1. indium gallium oxide (amorphous, 1 In per 1 Ga), In atom (bonded to 5 O; 2.69 Å from the defect) at two interstitial H from a split H2 (charge 0; as one H on metal and a hydroxyl; the metals nearest to either H are In at 1.8 Å, Ga at 2.3 Å, In at 2.7 Å, In at 2.7 Å and In at 2.8 Å): HSE06 on r2SCAN geometries (remark: such values missed their lab check, which had only other elements; a learned potential made the glass) ¹¹⁵In C_Q 282 MHz